Simulation summary

amorphous In-Ga-Zn oxide (In:Ga:Zn = 1:4:1), Ga atom (with a share of the trapped electrons; neighbours O at 1.90, 1.91 and 1.93 Å; nearest metal In at 2.68 Å; 3.85 Å from the defect) at interstitial H (charge -1; as a hydroxyl; nearest metals Ga at 2.5 Å, In at 2.7 Å, In at 2.8 Å, In at 3.2 Å and Ga at 3.2 Å) by LAK on r2SCAN geometries (remark: such values missed their lab check; a learned potential made the glass; metals trap two of the electrons, and in HSE06 such forms are almost never as stable as charge +1) → gallium-71 quadrupolar coupling C_Q -21.9 MHz, asymmetry η_Q of the quadrupole coupling tensor 0.25
amorphous In-Zn oxide (In:Zn = 2:1), O atom (of a hydroxyl; neighbours Zn at 1.91 Å (which has 4 O), In at 2.30 Å (6 O); H at 0.976 Å; 0.98 Å from the defect) at interstitial H (charge +1; as a hydroxyl; nearest metals Zn at 2.4 Å, In at 2.6 Å, In at 2.8 Å, In at 2.9 Å and In at 3.0 Å), 1 eV broadening, energy scale calibrated to ZnO's measured peak by LAK with a full core hole on r2SCAN geometries (remark: not checked against measurements; a learned potential made the glass; the structure isn't a minimum in HSE06) → peak absorption cross section at the oxygen K edge (1st peak out of 2) 1.34 Mb, O K-edge XANES peak height (absolute cross section, 2nd of 2 peaks) 0.73 Mb
α-cristobalite SiO2(101) surface with 2.4 OSi(CH3)3 and 2.4 OH groups per nm², F atom (bonded to Ti; one of 4 alike) of intact adsorbed TiF4, at a coverage of 0.61/nm² by r2SCAN ΔSCF on r2SCAN+rVV10 geometries (remark: not checked against measurements; one of several forms of this termination) → ΔBE(F 1s) vs. F bonded to Ti in TiF4(g) -2.31 eV, F 1s CLS in the initial-state approximation, relative to F bonded to Ti in isolated TiF4 molecules -1.13 eV, final-state contribution to the F 1s core-level shift relative to F bonded to Ti in gas-phase TiF4 -1.18 eV
gaseous ScH(NMe2)2, name: bis(dimethylamido)hydridoscandium by ωB97X-D3(BJ) → ZPVE 4.587 eV
β-Ga2O3 [C2/m], Ti on Ga's site next to a vacancy of O, on the Ga site with 6 O neighbours at a mean 2.00 Å and the O site with 4 Ga neighbours at a mean 2.01 Å, net spin 1 μB at charge +2 and 0 μB at charge +1, in a metastable form at charge +1 by HISS (remark: one charge is never the lowest (negative U); it has rearranged away from the named sites; the pair isn't bound at some charges; such values missed their lab check) → Franck-Condon photoionization energy for electron release from charge +1 3.52 eV
C [Fd-3m], N_C–S_C center, charge +2, spin 1/2, about C3v symmetry, nucleus: C with 4 C at 1.52 to 1.54 Å, 5.35 Å from the atom with the most spin, mean of 3 alike by PBEsol on HSE06 geometries → carbon-13 contact hyperfine coupling 8.27 MHz, dipolar part of the ¹³C hyperfine interaction, (A∥ − A_iso)/2 1.06 MHz, Voronoi spin population of the atom 0.008 electrons
CH3 on Al-terminated Al3Ti(110) with 17.9 Ti atoms per nm² preadsorbed, 1.4 nm² surface supercell by r2SCAN+rVV10//rev-vdW-DF2 (remark: the same calculation in rev-vdW-DF2 missed its lab check on clean surfaces; the program warned about an electronic state) → binding energy to the surface (negative if bound) -3.12 eV, shift in adsorption energy vs. the clean surface (positive if weaker) -1.36 eV
Ge(110), with one H on each top Ge atom, etch step F2(g) → F (on a further Ge) + F (on a further H), with the surface's Ge-Ge and Ge-H parted, which frees HF, with the surface's Ge-Ge formed (the first reaction of F2 near the Ge-Ge back bond of (*Ge)(*GeH)GeF2; once the site has reacted with 1 HF), 1.36 nm² cell by r2SCAN+rVV10 (remark: not checked against measurements) → E_ads = E(surface + reactant) − E(surface) − E(reactant) -0.14 eV, reaction energy from separated reactants to product -5.52 eV
the reaction Hf(NH3)CpCl* → Hf(NH3)(Cp)* + Cl* on Hf/N-terminated HfN(100) by harmonic transition-state theory on optB88-vdW//rev-vdW-DF2 (remark: the same calculation in rev-vdW-DF2 missed its lab check on barriers) → log10 k_fwd (s⁻¹) at 200 °C 7.8, log10 k_fwd (s⁻¹) at 300 °C 8.7, log10 k_fwd (s⁻¹) at 400 °C 9.3
bare α-Al2O3 (0001) substrate, Cl atom (bonded to Ga, and to Al of the surface; one of 3 alike) of intact adsorbed GaCl3, at a coverage of 0.73/nm² by HSE06 ΔSCF on r2SCAN+rVV10 geometries (remark: its lab check passed, but had no case like this) → Cl 2p3/2 core-level binding energy (CLBE, from the surface's pre-adsorption vacuum level, aligned to one measured peak) 205.01 eV
NaCl-type ZnO with 4.17% Li and 4.17% Y substitution on the cation sublattice, no applied stress, one SQS realization with cell contents Zn44Li2Y2O48 by r2SCAN+rVV10 → ECN of O 5.9, average first-shell bond length of O 2.134 Å
low-density a-InGaZnO4 (5.24 g/cm³) with interstitial H, simulation cell of 168 atoms, sample ID 2, Fermi level at the conduction band bottom, energies vs. ½H2 by HSE06 (remark: a learned potential made the glass; the activation energy is too high, to judge by measurements) → formation plus migration energy for long-range diffusion, from the lowest-energy site, charge state +1 0.33 eV